Computed values

* C (space group Fd-3m), Mo interstitial (Mo_i), neutral: PBEsol (partly with r²SCAN force constants) + T-matrix (remark: not checked against measurements; from a small supercell, whose images affect the defect strongly) resonant phonon-scattering frequency 6.9 THz
* 4H-SiC (space group P63mc), Cu on Si's site, 4H polytype, hexagonal (h) Si site, neutral, 3 unpaired electrons: r²SCAN + T-matrix (remark: not checked against measurements; leaves out scattering by the defect's spin or reorientation) resonant phonon-scattering frequency 5.2 THz
* wurtzite AlN, substitutional Ru on the Al site (Ru_Al), charge +1: HSE06 (partly with r²SCAN force constants) + T-matrix (remark: not checked against measurements; the defect's scattering is probably a little low; a weak resonance can come from the cell's size; from a small supercell, whose images affect the defect strongly) resonant phonon-scattering frequency 2.8 THz
* diamond cubic Si (space group Fd-3m), substitutional Mo atom (Mo_Si), neutral, 2 unpaired electrons: PBEsol (partly with r²SCAN force constants) + T-matrix (remark: not checked against measurements; leaves out scattering by the defect's spin or reorientation; from a small supercell, whose images affect the defect strongly) resonant phonon-scattering frequency 2.1 THz
* β-Si3N4 (space group P63/m), Er on Si's site, charge -1: HSE06 (partly with r²SCAN force constants) + T-matrix (remark: not checked against measurements; the defect's scattering is probably a little low; a weak resonance can come from the cell's size; this method makes the pure crystal's conductivity far too high) resonant phonon-scattering frequency 2.3 THz
* zinc-blende Ge0.5Si0.5, substitutional Ca on the Si site (Ca_Si), ordered model, neutral, Ca relaxed off the site: PBEsol (partly with r²SCAN force constants) + T-matrix (remark: not checked against measurements; rough, as its electronic state depends on the k-points; the real, disordered material conducts heat much less well; rough, as an atom is too loosely held to be harmonic; rough, as it relaxed to another structure than r2SCAN's; that move may be an artifact of one k-point; rough, as its distortion may be an artifact of one k-point; sensitive to a small gap between the defect's levels) resonant phonon-scattering frequency 1.3 THz
* wurtzite GaN (space group P63mc), In on Ga's site, neutral: PBEsol (partly with r²SCAN force constants) + T-matrix (remark: not checked against measurements) resonant phonon-scattering frequency 3.5 THz
* BN (space group F-43m), Mg on B's site, charge -1: PBEsol (partly with r²SCAN force constants) + T-matrix (remark: not checked against measurements; the defect's scattering is probably a little low; a weak resonance can come from the cell's size) resonant phonon-scattering frequency 8.9 THz
* zinc-blende BP (space group F-43m), As on B's site, neutral: HSE06 (partly with r²SCAN force constants) + T-matrix (remark: not checked against measurements; rough, as its electronic state depends on the k-points; the force constants are rough) resonant phonon-scattering frequency 3.5 THz